* substitutional Al on the Ru site in amorphous Ru50Zr50, mean of the per-site values: r2SCAN meta-GGA (remark: not checked against measurements; a learned potential made the glass) site-substitution energy against elemental bulk Al and Ru -0.47 eV
* Ti-doped Cu(110) (one substitutional dopant, site 1.2 Å below the surface): r2SCAN+rVV10 on rescaled rev-vdW-DF2 geometries (remark: the same calculation in rev-vdW-DF2 missed its lab check on pure metals) ΔE_sub (Ti from Ti(s), Cu to Cu(s)) 0.20 eV, ΔE_seg (this site minus the equivalent site at 3.7 Å depth) -0.12 eV